Simulation summary

r2SCAN gives CsRbZn2SbP [#164] ((2,2) superlattice) a ΔE_f of -0.46 eV per atom.
HSE06 predicts that BaPt2CuAgAu [#66] ((1,1) superlattice) has a near-Fermi-level density of states (DOS, window half-width ≈ 0.4 eV) of 0.255 states/eV per atom.
RPA@PBEsol predicts that L10 CoPt [#123] (remark: doubtful: it includes the strain energy of another functional's geometry) has a ΔE_f of -0.16 eV per atom.
PBEsol predicts that CuCo2Sn [#123] has a ΔE_f of 0.09 eV per atom.